DFT results

| Crystal | Case | Theory | Remark | (0/-1) charge transition level above the VBM of amorphous Si3N4 [eV] |
|---|---|---|---|---|
| Si dangling bond (backed by two N and one O) with added S near the interface of SiO2 on Si3N4 | at a depth of 0.7 Å in amorphous Si3N4 from interface 2 | HISS | one site in one model; a lower structure may be missing; the same calculation in HSE06 missed its lab check | 2.37 |